Relaxed structures from a DFT study of these cases:
- an O vacancy near the interface of amorphous SiO2 on amorphous InGaZnO4
- an O vacancy with added H near the interface of amorphous SiO2 on amorphous InGaZnO4

They can include metastable forms and reference structures, such as a clean host or a free molecule. Learned potentials proposed many of the starting structures, and made any amorphous part.

A periodic cell (Ga20In20O149Si35Zn20, charge +2), relaxed in r2SCAN:
244
Lattice="11 0 0 0 11 0 0 0 26.3236" pbc="T T T"
O 6.984 1.771 0.218
Si 9.417 9.896 0.162
O 7.741 9.737 0.267
O 4.869 3.483 0.429
O 2.308 2.012 0.515
Zn 0.607 5.666 0.471
O 1.628 7.486 0.515
Ga 6.493 0.092 0.64
Zn 9.036 2.012 0.627
O 9.83 0.33 0.668
In 5.433 5.456 0.802
O 9.688 5.863 0.929
O 10.047 8.744 1.137
O 6.744 7.045 1.331
Ga 0.75 8.444 2.02
In 8.7 7.235 2.071
In 1.94 1.068 2.229
O 9.022 3.164 2.179
O 1.013 4.68 2.169
O 6.218 10.876 2.408
O 4.431 5.316 2.643
Ga 10.632 3.629 2.864
Zn 2.764 4.241 2.861
O 0.816 10.276 2.917
O 2.333 8.195 3.035
O 3.541 10.787 3.091
O 6.063 2.839 3.174
O 10.683 7.312 3.187
Zn 5.075 9.472 3.182
O 0.438 2.033 3.305
Zn 7.897 2.425 3.52
O 3.136 2.465 3.544
Zn 3.614 6.895 3.619
O 8.104 8.498 3.728
Ga 5.702 4.529 3.79
In 5.005 1.218 3.89
Zn 7.493 10.305 3.941
O 7.188 5.608 3.96
Ga 2.265 9.778 4.062
Zn 0.642 5.915 4.173
O 5.076 7.944 4.286
O 8.598 0.801 4.367
O 2.491 5.553 4.542
In 10.721 0.613 4.641
O 10.323 4.444 4.562
Zn 6.838 7.339 4.949
In 9.864 8.233 4.893
O 5.809 10.542 4.95
O 1.862 0.502 5.317
Ga 2.669 2.149 5.333
O 4.898 4.578 5.449
In 8.407 4.897 5.532
O 7.355 3.079 5.596
O 2.749 9.005 5.677
O 10.823 9.804 5.712
O 4.423 1.871 5.92
O 8.666 6.927 5.987
O 0.296 6.956 6.02
Zn 4.893 9.126 6.052
Ga 3.24 4.973 6.202
O 10.293 1.814 6.365
O 1.959 3.521 6.369
Zn 10.963 3.635 6.378
In 8.166 1.34 6.514
Ga 1.872 7.666 6.604
Ga 5.701 3.449 6.741
O 6.255 7.88 6.937
O 8.27 10.345 7.066
In 2.061 10.518 7.239
O 9.572 4.737 7.339
O 3.026 6.423 7.269
Ga 10.064 6.614 7.504
O 6.74 4.869 7.598
Zn 10.122 9.844 7.598
O 4.261 10.114 7.635
Ga 4.595 0.92 7.697
O 6.256 1.733 7.652
Ga 7.584 8.812 7.832
O 4.117 3.944 7.897
O 2.812 1.319 8.077
O 1.598 8.649 8.177
O 9.308 8.152 8.275
Ga 2.481 3.08 8.431
Zn 5.755 6.564 8.384
Zn 10.506 1.687 8.47
O 8.612 2.203 8.506
O 0.39 10.99 8.451
Ga 8.031 4.003 8.655
O 0.444 6.162 8.739
O 0.644 3.278 8.799
In 2.331 6.971 9.394
O 4.382 7.622 9.437
Ga 6.8 1.458 9.506
O 6.909 9.226 9.505
O 5.025 0.72 9.716
Ga 10.819 4.708 9.668
In 4.79 9.595 9.802
O 6.672 3.309 9.917
Zn 4.882 4.112 9.87
O 8.983 4.967 9.923
Zn 0.945 9.696 10.024
O 3.182 3.044 10.226
O 6.294 6.12 10.387
O 3.496 5.565 10.551
O 2.85 10.152 10.747
O 10.316 10.419 10.8
O 7.698 0.717 10.912
In 8.406 9.615 10.913
In 3.165 1.155 11.013
O 1.391 8.033 11.052
Ga 7.944 5.895 11.21
O 0.553 5.027 11.328
Ga 4.784 6.739 11.315
O 9.781 2.597 11.398
Zn 2.367 4.27 11.501
O 8.956 7.372 11.627
Ga 10.572 0.966 11.814
O 1.279 1.66 11.945
In 7.756 2.714 11.852
O 4.775 8.536 11.986
O 5.698 2.541 12.309
In 0.15 6.959 12.35
Zn 10.584 3.9 12.631
O 7.589 4.71 12.572
In 2.683 8.989 12.734
O 7.567 9.493 12.807
O 4.565 5.76 13.043
O 3.602 1.153 13.075
O 2.187 6.919 13.35
O 9.903 0.107 13.362
O 2.442 4.213 13.425
Si 5.119 1.581 13.521
Ga 5.745 9.245 13.51
O 5.933 0.171 13.627
Zn 7.902 0.254 13.634
O 10.205 5.568 13.635
Zn 8.497 7.926 13.564
O 10.39 8.448 13.663
O 1.336 10.225 13.752
In 5.958 4.276 13.91
Si 3.103 5.667 13.859
In 1.881 2.075 13.982
O 8.195 2.151 13.983
O 10.83 2.719 14.141
Si 10.797 9.946 14.133
O 6.593 7.79 14.368
O 4.048 9.297 14.463
O 5.145 2.574 14.766
Si 9.431 2.596 14.972
Si 9.718 5.52 15.184
O 3.396 5.701 15.441
O 8.605 6.716 15.391
O 9.054 4.085 15.507
O 6.324 5.358 15.549
Si 6.948 6.8 15.62
O 10.268 10.082 15.674
O 2.154 2.156 15.939
Si 3.995 9.77 16.043
O 10.981 5.775 16.137
O 9.638 1.588 16.209
O 5.34 10.635 16.273
O 2.705 10.637 16.459
O 7.837 10.778 16.61
Si 9.44 0.049 16.677
O 4.359 3.784 16.989
Si 3.544 5.153 16.964
O 6.559 7.505 17.018
O 4.09 8.501 17.028
Si 2.457 1.124 17.111
Si 6.425 0.228 17.299
O 6.274 1.835 17.426
O 2.051 5 17.582
Si 0.538 5.55 17.627
Si 5.141 7.556 17.814
Si 4.931 2.618 17.922
O 4.391 6.145 17.925
O 3.756 1.506 18.025
O 1.214 1.107 18.137
O 9.945 10.812 18.183
O 10.595 4.52 18.448
O 0.478 6.998 18.356
O 6.232 10.604 18.792
Si 10.932 0.784 19.028
O 5.526 8.115 19.287
O 10.047 2.099 19.374
O 5.314 3.288 19.358
Si 10.397 3.616 19.768
Si 0.964 7.407 19.825
O 2.436 8.091 19.761
Si 5.631 9.607 19.9
O 0.42 0.076 20.385
O 3.154 4.392 20.42
O 10.956 8.464 20.526
O 4.137 9.962 20.462
O 0.755 3.524 20.643
Si 4.717 4.072 20.616
O 9.23 4.272 20.717
O 1.082 6.091 20.755
O 5.401 5.521 20.927
Si 3.139 8.815 21.028
Si 1.749 4.677 21.14
O 6.535 9.61 21.254
Si 0.408 9.795 21.343
O 4.93 3.16 21.944
O 3.957 7.674 21.883
O 1.932 9.499 21.903
Si 5.005 6.472 22.174
O 6.223 0.962 22.31
Si 8.892 4.031 22.27
O 7.553 3.171 22.422
O 10.337 10.125 22.515
Si 6.362 10.414 22.641
O 1.946 4.689 22.743
O 6.408 7.106 22.695
Si 6.136 2.493 22.766
O 8.949 7.973 22.867
O 10.189 3.392 22.98
O 8.553 5.411 23.154
Si 7.863 6.891 23.333
O 4.41 5.523 23.374
Si 9.208 9.471 23.445
O 5.034 9.985 23.53
O 7.718 10.16 23.517
Si 2.987 4.941 23.938
O 5.842 2.569 24.352
Si 10.75 3.27 24.506
O 0.929 2.161 24.597
O 3.1 3.522 24.733
O 3.281 0.716 24.769
Si 4.045 10.277 24.805
O 2.482 6.187 24.884
O 7.683 7 24.952
O 3.041 8.99 25.044
O 9.777 9.495 24.956
O 0.083 4.766 25.106
Si 2.439 2.096 25.244
O 9.38 2.963 25.346
In 8.883 5.103 25.56
Si 2.878 7.509 25.756
Si 6.134 3.028 25.873
O 6.986 4.433 25.939
In 6.33 8.223 26.004
O 5.143 10.134 26.07
O 4.42 7.183 26.288

A periodic cell (Ga20HIn20O149Si35Zn20, charge +3), relaxed in r2SCAN:
245
Lattice="11 0 0 0 11 0 0 0 26.3236" pbc="T T T"
Si 9.448 9.897 0.119
O 6.975 1.754 0.229
O 7.768 9.758 0.232
O 4.847 3.423 0.442
O 9.887 0.349 0.548
O 2.622 2.028 0.501
Zn 0.583 5.695 0.497
O 1.635 7.469 0.52
H 4.006 2.897 0.552
Ga 6.498 0.062 0.654
Zn 9.067 2.004 0.666
In 5.479 5.584 0.906
O 9.66 5.887 0.961
O 10.072 8.781 1.139
O 6.773 7.168 1.323
Ga 0.779 8.474 2.027
In 8.727 7.307 2.089
In 1.973 1.112 2.23
O 8.994 3.182 2.175
O 0.998 4.676 2.158
O 6.235 10.873 2.415
O 4.42 5.304 2.644
Ga 10.604 3.655 2.867
O 0.846 10.308 2.887
Zn 2.701 4.295 2.977
O 2.382 8.243 3.004
O 6.04 2.846 3.131
O 3.562 10.826 3.079
O 0.403 2.031 3.222
O 10.709 7.357 3.201
Zn 5.081 9.478 3.188
Zn 7.881 2.445 3.537
O 3.121 2.497 3.556
Zn 3.605 6.925 3.658
O 8.113 8.52 3.744
Ga 5.698 4.517 3.815
In 5.016 1.225 3.911
O 7.172 5.609 3.954
Zn 7.496 10.319 3.981
Ga 2.281 9.816 4.056
Zn 0.605 5.94 4.228
O 5.09 7.945 4.284
O 8.604 0.82 4.358
In 10.728 0.642 4.63
O 10.311 4.453 4.562
O 2.477 5.594 4.559
In 9.864 8.264 4.919
Zn 6.844 7.344 4.964
O 5.8 10.54 4.954
O 1.872 0.518 5.291
Ga 2.684 2.16 5.367
O 4.88 4.583 5.453
O 7.34 3.077 5.563
In 8.388 4.905 5.551
O 2.75 9.014 5.663
O 10.846 9.834 5.707
O 4.446 1.889 5.912
O 8.662 6.937 5.976
O 0.291 6.977 6.03
Zn 4.888 9.124 6.068
Ga 3.239 4.987 6.234
O 10.299 1.829 6.354
O 1.953 3.55 6.352
Zn 10.961 3.649 6.413
In 8.175 1.355 6.518
Ga 1.87 7.688 6.612
Ga 5.69 3.451 6.751
O 6.254 7.887 6.943
O 8.274 10.343 7.02
In 2.051 10.529 7.232
O 9.57 4.755 7.336
O 3.03 6.452 7.273
Ga 10.061 6.626 7.518
O 6.75 4.867 7.575
Zn 10.123 9.864 7.601
O 4.247 10.121 7.636
Ga 4.596 0.92 7.71
O 6.257 1.738 7.651
Ga 7.581 8.833 7.832
O 4.107 3.963 7.896
O 2.806 1.353 8
O 1.589 8.666 8.178
O 9.307 8.171 8.263
O 0.391 0.009 8.45
Ga 2.479 3.09 8.448
Zn 5.757 6.582 8.399
Zn 10.502 1.698 8.493
O 8.615 2.218 8.496
Ga 8.022 4.011 8.666
O 0.445 6.171 8.74
O 0.638 3.296 8.784
In 2.326 6.987 9.405
O 4.375 7.633 9.441
Ga 6.781 1.467 9.513
O 6.907 9.255 9.5
O 5.005 0.733 9.706
Ga 10.815 4.721 9.675
In 4.785 9.603 9.82
O 6.663 3.318 9.911
Zn 4.876 4.122 9.894
O 8.979 4.985 9.917
Zn 0.942 9.713 10.038
O 3.177 3.04 10.228
O 6.289 6.127 10.382
O 3.493 5.567 10.552
O 2.846 10.165 10.75
O 10.308 10.442 10.791
O 7.686 0.726 10.904
In 8.401 9.628 10.925
In 3.162 1.163 11.05
O 1.385 8.043 11.053
Ga 7.939 5.903 11.214
O 0.55 5.033 11.331
Ga 4.78 6.743 11.322
O 9.772 2.605 11.392
Zn 2.361 4.273 11.507
O 8.948 7.383 11.625
Ga 10.568 0.978 11.824
In 7.747 2.707 11.866
O 1.273 1.68 11.953
O 4.775 8.545 11.983
O 5.682 2.534 12.298
In 0.147 6.964 12.356
Zn 10.571 3.906 12.632
O 7.577 4.709 12.566
In 2.68 8.99 12.743
O 7.565 9.501 12.815
O 4.562 5.766 13.043
O 3.593 1.157 13.102
O 2.183 6.921 13.348
O 9.897 0.11 13.362
O 2.441 4.217 13.428
Si 5.116 1.585 13.527
Ga 5.742 9.247 13.516
O 5.927 0.174 13.632
O 10.188 5.574 13.63
Zn 8.495 7.931 13.569
Zn 7.897 0.249 13.673
O 10.387 8.454 13.661
O 1.332 10.234 13.741
In 5.957 4.287 13.918
Si 3.1 5.672 13.861
In 1.871 2.09 13.998
O 8.188 2.15 13.987
O 10.819 2.724 14.141
Si 10.796 9.951 14.13
O 6.594 7.791 14.367
O 4.043 9.289 14.462
O 5.157 2.582 14.768
Si 9.422 2.6 14.977
Si 9.71 5.521 15.183
O 3.393 5.705 15.443
O 8.605 6.723 15.4
O 9.04 4.089 15.506
O 6.322 5.366 15.557
Si 6.948 6.807 15.625
O 10.276 10.087 15.673
O 2.14 2.162 15.954
Si 3.987 9.763 16.041
O 10.986 5.756 16.125
O 9.633 1.591 16.213
O 5.338 10.62 16.267
O 2.701 10.637 16.452
O 7.838 10.77 16.59
Si 9.44 0.049 16.673
O 4.362 3.78 16.98
Si 3.544 5.148 16.962
O 6.552 7.515 17.02
O 4.077 8.495 17.029
Si 2.453 1.119 17.113
Si 6.427 0.218 17.283
O 6.277 1.825 17.404
O 2.054 4.986 17.585
Si 0.54 5.535 17.616
Si 5.132 7.553 17.811
Si 4.936 2.608 17.901
O 4.39 6.138 17.928
O 3.76 1.499 18.019
O 1.218 1.09 18.149
O 9.937 10.807 18.182
O 0.479 6.985 18.339
O 10.596 4.511 18.446
O 6.234 10.602 18.783
Si 10.928 0.77 19.028
O 5.329 3.272 19.34
O 5.514 8.112 19.287
O 10.047 2.088 19.378
O 2.436 8.096 19.738
Si 10.41 3.603 19.76
Si 0.972 7.395 19.802
Si 5.628 9.607 19.886
O 0.405 0.061 20.39
O 3.176 4.365 20.443
O 10.956 8.439 20.511
O 4.14 9.962 20.469
O 0.77 3.508 20.634
Si 4.743 4.054 20.598
O 9.262 4.259 20.739
O 1.111 6.081 20.736
O 5.423 5.506 20.908
Si 3.137 8.809 21.01
Si 1.759 4.663 21.128
O 6.542 9.613 21.239
Si 0.403 9.769 21.329
O 4.986 3.142 21.926
O 3.952 7.656 21.859
O 1.928 9.481 21.895
Si 5.004 6.461 22.141
Si 8.921 3.974 22.279
O 6.183 0.911 22.441
O 7.623 3.049 22.402
O 10.321 10.077 22.501
O 1.928 4.678 22.741
O 6.407 7.092 22.679
Si 6.355 10.347 22.655
Si 6.171 2.47 22.76
O 8.97 7.886 22.864
O 10.22 3.36 23.018
O 8.505 5.328 23.177
O 4.409 5.507 23.344
Si 7.854 6.83 23.311
Si 9.214 9.393 23.428
O 5.028 9.881 23.533
O 7.705 10.05 23.529
Si 2.993 4.926 23.91
O 5.883 2.679 24.353
Si 10.716 3.285 24.564
O 3.248 0.67 24.699
O 3.122 3.478 24.682
O 0.884 2.158 24.763
Si 4.03 10.232 24.782
O 2.504 6.137 24.907
O 7.654 6.937 24.938
O 9.79 9.412 24.937
O 0.053 4.777 25.147
O 3.025 8.961 25.05
Si 2.453 2.061 25.197
O 9.31 3.007 25.375
In 8.838 5.126 25.607
Si 2.879 7.478 25.76
Si 6.182 3.006 25.881
In 6.352 8.259 25.932
O 6.911 4.443 26.128
O 5.137 10.146 26.05
O 4.44 7.182 26.27

A periodic cell (Ga20HIn20O149Si35Zn20, charge +3), relaxed in r2SCAN:
245
Lattice="11 0 0 0 11 0 0 0 26.3236" pbc="T T T"
O 6.963 1.734 0.2
O 7.695 9.744 0.234
Si 9.336 9.765 0.151
O 4.858 3.453 0.413
O 2.294 1.972 0.481
Zn 0.591 5.611 0.47
O 1.6 7.46 0.505
Ga 6.409 0.075 0.648
Zn 8.91 2.117 0.656
O 9.758 0.264 0.788
In 5.409 5.424 0.791
O 9.664 5.817 0.919
O 9.995 8.69 1.138
O 6.716 7.015 1.319
H 10.333 0.161 1.571
Ga 0.751 8.38 2.011
In 2.043 1.086 2.243
O 8.999 3.161 2.228
O 1.02 4.639 2.16
In 8.641 7.085 2.153
O 6.22 10.863 2.419
O 4.442 5.311 2.645
O 0.814 10.244 2.777
Ga 10.647 3.597 2.868
Zn 2.77 4.258 2.897
O 0.352 1.913 3.143
O 2.315 8.163 3.057
O 3.551 10.771 3.105
O 6.062 2.838 3.164
O 10.669 7.265 3.178
Zn 5.091 9.458 3.222
Zn 7.886 2.427 3.592
O 3.121 2.469 3.571
Zn 3.627 6.892 3.636
O 8.103 8.482 3.722
Ga 5.732 4.539 3.779
In 5.024 1.214 3.907
O 7.247 5.609 3.913
Ga 2.23 9.769 4.038
Zn 7.503 10.286 3.989
Zn 0.644 5.896 4.21
O 5.096 7.919 4.309
O 8.612 0.787 4.373
O 2.505 5.547 4.545
O 10.357 4.395 4.567
In 10.731 0.654 4.687
In 9.87 8.23 4.88
Zn 6.856 7.327 4.986
O 5.811 10.526 4.958
O 1.86 0.51 5.28
Ga 2.703 2.142 5.386
O 4.94 4.599 5.443
In 8.439 4.886 5.536
O 7.381 3.071 5.584
O 2.752 9.017 5.66
O 10.861 9.8 5.662
O 4.468 1.88 5.91
O 8.678 6.918 5.969
O 0.306 6.958 6.011
Zn 4.894 9.108 6.074
Ga 3.277 4.981 6.21
O 10.302 1.829 6.384
O 1.981 3.54 6.367
In 8.183 1.341 6.547
Zn 10.994 3.642 6.455
Ga 1.886 7.668 6.593
Ga 5.72 3.458 6.746
O 6.276 7.884 6.952
O 8.305 10.327 7.018
In 2.081 10.511 7.231
O 9.589 4.748 7.341
O 3.056 6.443 7.257
Ga 10.085 6.616 7.51
O 6.769 4.868 7.585
Zn 10.158 9.83 7.576
O 4.266 10.117 7.638
Ga 4.614 0.92 7.709
O 6.275 1.737 7.657
Ga 7.603 8.829 7.843
O 4.133 3.956 7.885
O 2.82 1.349 7.979
O 1.595 8.648 8.16
O 9.328 8.155 8.258
Ga 2.494 3.089 8.431
Zn 5.775 6.577 8.402
O 0.407 10.991 8.433
Zn 10.51 1.675 8.525
O 8.628 2.212 8.519
Ga 8.037 4.01 8.673
O 0.471 6.154 8.728
O 0.647 3.285 8.779
In 2.342 6.986 9.395
O 4.388 7.637 9.439
Ga 6.79 1.472 9.526
O 6.929 9.269 9.504
O 5.014 0.736 9.707
Ga 10.831 4.715 9.675
In 4.801 9.605 9.827
O 6.673 3.324 9.918
Zn 4.886 4.123 9.882
O 8.995 4.99 9.919
Zn 0.95 9.716 10.037
O 3.184 3.041 10.213
O 6.308 6.142 10.384
O 3.513 5.567 10.544
O 2.855 10.172 10.747
O 10.319 10.467 10.781
O 7.691 0.734 10.922
In 8.415 9.645 10.938
In 3.172 1.169 11.05
O 1.395 8.047 11.043
Ga 7.955 5.913 11.216
O 0.566 5.039 11.328
Ga 4.794 6.748 11.321
O 9.785 2.617 11.393
Zn 2.376 4.277 11.499
O 8.963 7.394 11.625
Ga 10.581 0.992 11.831
In 7.76 2.719 11.873
O 1.286 1.692 11.953
O 4.785 8.554 11.982
O 5.693 2.546 12.303
In 0.159 6.975 12.352
Zn 10.586 3.918 12.633
O 7.59 4.721 12.569
In 2.69 9 12.744
O 7.578 9.509 12.827
O 4.572 5.775 13.04
O 3.605 1.166 13.1
O 2.195 6.931 13.342
O 9.905 0.117 13.36
O 2.452 4.226 13.421
Si 5.126 1.595 13.53
Ga 5.751 9.257 13.518
O 5.938 0.184 13.633
O 10.203 5.586 13.63
Zn 8.505 7.936 13.572
Zn 7.906 0.26 13.687
O 10.399 8.463 13.661
O 1.34 10.244 13.741
In 5.965 4.296 13.919
Si 3.11 5.681 13.857
In 1.886 2.103 13.998
O 8.2 2.163 13.993
O 10.831 2.732 14.138
Si 10.804 9.96 14.132
O 6.59 7.791 14.359
O 4.051 9.305 14.463
O 5.164 2.591 14.771
Si 9.437 2.614 14.979
Si 9.721 5.54 15.182
O 3.402 5.71 15.438
O 8.607 6.735 15.388
O 9.06 4.104 15.508
O 6.333 5.369 15.56
Si 6.949 6.815 15.62
O 10.277 10.098 15.673
O 2.155 2.182 15.952
Si 3.994 9.782 16.044
O 10.988 5.795 16.129
O 9.649 1.604 16.213
O 5.343 10.642 16.271
O 2.705 10.655 16.45
O 7.841 10.796 16.587
Si 9.446 0.064 16.675
O 4.359 3.791 16.989
Si 3.544 5.16 16.962
O 6.555 7.527 17.012
O 4.083 8.514 17.032
Si 2.458 1.138 17.114
Si 6.431 0.236 17.292
O 6.276 1.842 17.427
O 2.051 5.012 17.579
Si 0.539 5.567 17.621
Si 5.137 7.566 17.809
Si 4.933 2.625 17.92
O 4.393 6.153 17.921
O 3.759 1.512 18.029
O 1.213 1.114 18.137
O 9.94 10.824 18.184
O 10.588 4.542 18.44
O 0.481 7.014 18.352
O 6.249 10.604 18.785
Si 10.927 0.8 19.023
O 5.524 8.117 19.285
O 10.037 2.116 19.362
O 5.314 3.297 19.358
Si 10.386 3.633 19.753
Si 0.967 7.422 19.819
O 2.441 8.102 19.759
Si 5.641 9.61 19.889
O 0.412 0.102 20.388
O 3.145 4.41 20.405
O 10.962 8.483 20.522
O 4.151 9.971 20.464
O 0.74 3.54 20.635
Si 4.705 4.082 20.606
O 9.218 4.285 20.711
O 1.078 6.109 20.758
O 5.396 5.526 20.934
Si 3.146 8.828 21.022
Si 1.739 4.689 21.125
O 6.546 9.604 21.247
Si 0.42 9.814 21.332
O 4.901 3.169 21.94
O 3.954 7.685 21.887
O 1.942 9.521 21.896
Si 4.996 6.479 22.174
O 6.189 0.959 22.29
Si 8.871 4.029 22.256
O 7.526 3.181 22.411
O 10.351 10.135 22.515
Si 6.354 10.414 22.625
Si 6.111 2.49 22.741
O 1.936 4.68 22.731
O 6.403 7.11 22.703
O 8.954 7.983 22.901
O 10.153 3.368 22.977
O 8.547 5.411 23.163
Si 7.857 6.897 23.336
O 4.398 5.534 23.381
Si 9.203 9.5 23.421
O 5.046 9.961 23.536
O 7.72 10.188 23.5
Si 2.978 4.923 23.922
O 5.83 2.551 24.336
Si 10.733 3.221 24.489
O 0.924 2.126 24.568
O 3.274 0.688 24.739
O 3.094 3.499 24.71
Si 4.023 10.245 24.782
O 2.448 6.147 24.89
O 7.677 7.002 24.96
O 3.021 8.956 25.022
O 9.773 9.591 24.951
O 0.043 4.718 25.105
Si 2.436 2.07 25.211
O 9.378 2.872 25.34
In 8.878 5.091 25.52
Si 2.85 7.478 25.741
Si 6.118 3.007 25.849
O 6.998 4.391 25.947
In 6.282 8.187 25.998
O 5.097 10.098 26.076
O 4.389 7.15 26.28

A periodic cell (Ga20HIn20O149Si35Zn20, charge +3), relaxed in r2SCAN:
245
Lattice="11 0 0 0 11 0 0 0 26.3236" pbc="T T T"
O 6.985 1.731 0.19
Zn 0.586 5.808 0.235
Si 9.413 9.849 0.178
O 7.738 9.692 0.296
O 4.854 3.418 0.429
O 2.117 2.144 0.543
O 1.638 7.498 0.524
Ga 6.5 0.058 0.644
Zn 9.03 1.959 0.595
O 9.825 0.282 0.696
In 5.42 5.406 0.772
O 9.745 5.802 0.931
O 10.047 8.687 1.144
H 1.413 3.549 1.195
O 6.768 6.966 1.309
O 1.136 4.313 1.79
Ga 0.741 8.428 2.049
O 9.001 3.139 2.142
In 8.706 7.157 2.092
In 1.951 1.024 2.234
O 6.225 10.879 2.416
O 4.459 5.317 2.635
Ga 10.602 3.58 2.837
O 0.82 10.252 2.916
Zn 2.843 4.227 2.951
O 2.322 8.172 3.061
O 3.545 10.766 3.071
O 6.065 2.842 3.154
O 10.694 7.261 3.207
Zn 5.095 9.463 3.199
O 0.429 2.006 3.271
O 3.128 2.425 3.543
Zn 7.891 2.398 3.506
Zn 3.633 6.895 3.605
O 8.108 8.487 3.709
Ga 5.751 4.537 3.777
In 5.018 1.212 3.879
O 7.239 5.612 3.935
Zn 7.503 10.297 3.943
Ga 2.272 9.768 4.073
O 5.093 7.923 4.288
O 8.605 0.795 4.367
Zn 0.624 5.962 4.354
O 10.373 4.449 4.48
O 2.474 5.509 4.476
In 10.726 0.616 4.651
In 9.85 8.258 4.888
O 5.807 10.526 4.942
Zn 6.855 7.333 4.964
O 1.873 0.488 5.302
Ga 2.693 2.125 5.361
O 4.914 4.592 5.423
In 8.436 4.887 5.524
O 7.371 3.08 5.57
O 2.773 9.008 5.685
O 10.839 9.804 5.709
O 4.462 1.88 5.899
O 8.687 6.92 5.97
O 0.31 6.996 6.048
Zn 4.906 9.12 6.069
Ga 3.262 4.965 6.195
O 1.974 3.534 6.333
O 10.304 1.819 6.359
Zn 10.996 3.619 6.445
In 8.179 1.349 6.52
Ga 1.894 7.692 6.636
Ga 5.714 3.456 6.728
O 6.274 7.884 6.942
O 8.284 10.347 7.049
O 3.04 6.424 7.238
In 2.075 10.524 7.249
O 9.609 4.748 7.301
Ga 10.067 6.622 7.521
O 6.271 1.743 7.65
O 6.762 4.868 7.577
Zn 10.134 9.851 7.605
O 4.269 10.122 7.64
Ga 4.613 0.924 7.699
Ga 7.588 8.834 7.847
O 4.124 3.958 7.877
O 2.822 1.354 7.992
O 1.615 8.661 8.198
O 9.313 8.161 8.268
Ga 2.498 3.091 8.44
Zn 5.769 6.577 8.396
O 0.403 -0.001 8.45
Zn 10.505 1.683 8.509
O 8.628 2.221 8.499
Ga 8.021 4.004 8.668
O 0.461 6.165 8.737
O 0.65 3.294 8.765
In 2.335 6.98 9.419
O 4.38 7.63 9.434
Ga 6.785 1.468 9.516
O 6.915 9.249 9.515
O 5.013 0.735 9.706
Ga 10.83 4.715 9.674
In 4.792 9.602 9.823
O 6.671 3.319 9.915
Zn 4.887 4.126 9.884
O 8.992 4.999 9.891
Zn 0.952 9.718 10.055
O 3.187 3.043 10.221
O 6.299 6.129 10.382
O 3.507 5.565 10.554
O 2.857 10.171 10.759
O 10.317 10.456 10.793
O 7.695 0.729 10.904
In 8.41 9.638 10.94
In 3.18 1.169 11.057
O 1.395 8.046 11.06
Ga 7.953 5.905 11.208
O 0.561 5.033 11.329
Ga 4.794 6.744 11.328
O 9.784 2.613 11.39
Zn 2.373 4.27 11.51
O 8.957 7.385 11.628
Ga 10.582 0.988 11.833
In 7.758 2.703 11.873
O 1.288 1.688 11.957
O 4.784 8.547 11.987
O 5.693 2.535 12.303
In 0.158 6.97 12.363
Zn 10.58 3.914 12.637
O 7.594 4.71 12.56
In 2.69 8.997 12.759
O 7.577 9.509 12.831
O 4.575 5.767 13.044
O 3.606 1.162 13.11
O 9.904 0.117 13.365
O 2.452 4.221 13.43
O 2.198 6.925 13.35
Si 5.128 1.592 13.538
Ga 5.751 9.254 13.524
O 5.94 0.181 13.644
O 10.203 5.581 13.636
Zn 8.502 7.93 13.574
Zn 7.908 0.254 13.705
O 10.395 8.46 13.662
O 1.337 10.24 13.752
In 5.975 4.293 13.923
Si 3.114 5.675 13.866
In 1.884 2.095 14.007
O 8.2 2.162 13.996
O 10.83 2.728 14.14
Si 10.799 9.957 14.138
O 6.592 7.791 14.368
O 4.054 9.305 14.473
O 5.17 2.592 14.774
Si 9.438 2.611 14.985
Si 9.724 5.539 15.19
O 3.41 5.708 15.444
O 8.609 6.733 15.394
O 9.065 4.101 15.514
O 6.336 5.368 15.564
Si 6.951 6.814 15.63
O 10.262 10.091 15.676
O 2.147 2.173 15.963
O 10.992 5.803 16.132
Si 3.996 9.78 16.055
O 9.648 1.598 16.216
O 5.34 10.645 16.287
O 2.705 10.65 16.459
O 7.835 10.8 16.606
Si 9.441 0.059 16.685
O 4.356 3.787 16.998
Si 3.548 5.161 16.971
O 6.558 7.525 17.023
O 4.087 8.51 17.04
Si 2.455 1.131 17.126
Si 6.425 0.237 17.315
O 6.271 1.843 17.451
O 2.053 5.022 17.584
Si 0.539 5.571 17.626
Si 5.141 7.565 17.822
Si 4.925 2.627 17.939
O 4.401 6.15 17.93
O 3.753 1.511 18.041
O 1.215 1.099 18.153
O 9.941 10.814 18.19
O 10.59 4.535 18.431
O 0.47 7.012 18.367
O 6.24 10.602 18.806
Si 10.923 0.791 19.035
O 5.52 8.118 19.299
O 10.035 2.112 19.354
O 5.295 3.306 19.376
Si 10.378 3.629 19.745
Si 0.946 7.425 19.837
O 2.424 8.096 19.782
Si 5.625 9.609 19.911
O 0.393 0.104 20.409
O 3.128 4.431 20.417
O 10.941 8.49 20.533
O 4.13 9.97 20.469
O 0.727 3.546 20.638
Si 4.684 4.088 20.626
O 9.194 4.278 20.681
O 1.049 6.115 20.78
O 5.382 5.526 20.965
Si 3.125 8.833 21.041
Si 1.719 4.697 21.135
O 6.515 9.598 21.278
Si 0.392 9.817 21.356
O 3.942 7.696 21.911
O 1.919 9.523 21.914
O 4.861 3.161 21.955
Si 8.844 4.034 22.228
Si 4.983 6.489 22.199
O 6.227 0.975 22.266
O 7.482 3.219 22.399
O 10.322 10.136 22.536
Si 6.346 10.434 22.645
Si 6.091 2.495 22.742
O 1.921 4.682 22.744
O 6.381 7.111 22.75
O 10.118 3.337 22.933
O 8.92 7.986 22.863
O 8.55 5.412 23.125
Si 7.86 6.884 23.33
O 4.375 5.545 23.405
Si 9.185 9.478 23.451
O 5.001 10.064 23.543
O 7.693 10.173 23.539
Si 2.953 4.952 23.937
O 5.802 2.526 24.337
Si 10.708 3.255 24.441
O 0.91 2.166 24.548
O 3.059 3.551 24.771
Si 4.04 10.294 24.841
O 3.252 0.732 24.915
O 2.428 6.193 24.903
O 0.028 4.773 25
O 7.715 6.965 24.961
O 9.756 9.468 24.965
O 3.04 8.999 25.057
Si 2.387 2.128 25.256
O 9.379 2.948 25.345
In 8.852 5.074 25.563
Si 2.889 7.517 25.754
Si 6.113 2.976 25.853
O 6.955 4.39 25.913
In 6.348 8.181 26.009
O 5.146 10.101 26.089
O 4.423 7.156 26.272
